A15 Nb3Pt (Pm-3n) by r²SCAN+D3(BJ)-ATM -> density of states within about 0.4 eV of the Fermi level 1.057 states/eV per atom